Computed values

Within r²SCAN+SOC, Fr2RbLaF6 [Fm-3m] is found to have an energy separation between the VBM and the split-off band of 0.29 eV, a spin splitting ΔEVB of 0.00 meV, an α (VB spin splitting) of 0.00 eV Å, a spin-splitting energy ΔE (CB) of 0.00 meV and a spin-splitting coefficient αCB of 0.00 eV Å.

Within r²SCAN+SOC, SrLaAsSe [R3m] is found to have an energy separation between the VBM and the split-off band of 0.28 eV, a spin splitting ΔEVB of 0.00 meV, a spin-splitting energy ΔE (CB) of 0.00 meV and a spin-splitting coefficient αCB of 0.15 eV Å.

antiperovskite Mg3BiN was studied in r²SCAN+SOC, where its energy separation between the VBM and the split-off band equals 1.42 eV, its spin splitting ΔEVB equals 0.00 meV, its α (VB spin splitting) equals 0.00 eV Å, its spin-splitting energy ΔE (CB) equals 0.00 meV and its spin-splitting coefficient αCB equals 0.00 eV Å.

NaAg3TiS4 [P-43m] was studied in r²SCAN+SOC, where its energy separation between the VBM and the split-off band equals 0.073 eV, its spin splitting ΔEVB equals 0.00 meV and its spin-splitting energy ΔE (CB) equals 0.00 meV.

Within r²SCAN+SOC, Cu3MgScSe4 [P-43m] is found to have an energy separation between the VBM and the split-off band of 0.047 eV, a spin splitting ΔEVB of 5 meV and a spin-splitting energy ΔE (CB) of 0.00 meV.

Within r²SCAN+SOC, RbAg3Ca4F12 [Im-3, #204] is found to have an energy separation between the VBM and the split-off band of 0.037 eV, a spin splitting ΔEVB of 0.00 meV, an α (VB spin splitting) of 0.00 eV Å, a spin-splitting energy ΔE (CB) of 0.00 meV and a spin-splitting coefficient αCB of 0.00 eV Å.

Sc2RhAl [F-43m, #216] was studied in r²SCAN+SOC, where its energy separation between the VBM and the split-off band equals 0.060 eV, its spin splitting ΔEVB equals 0.00 meV and its spin-splitting energy ΔE (CB) equals 9 meV.

SrZrF6 [Fm-3m, #225] was studied in r²SCAN+SOC, where its energy separation between the VBM and the split-off band equals 0.031 eV, its spin splitting ΔEVB equals 0.00 meV, its α (VB spin splitting) equals 0.00 eV Å, its spin-orbit split-off energy of the conduction band equals 0.10 eV and its spin-splitting energy ΔE (CB) equals 0.00 meV.